First-principles data

[r2SCANh] BaO (space group No. 63): formation energy per atom = -2.64 eV/atom [observed: BaO (cubic, Fm-3m): formation enthalpy = -548.1 kJ/mol, or -2.84 eV/atom (298 K)]
[HSEsol] CuAlTe2 (space group No. 26): computed E_gap = 1.72 eV [observed: CuAlTe2 (I-42d): band gap = 2.06 eV (approximate)]
[r2SCAN+rVV10] NaBrF2 (space group No. 166): formation energy per atom = -1.80 eV/atom
[r2SCAN] ScAlSi (space group No. 63): bulk modulus = 90 GPa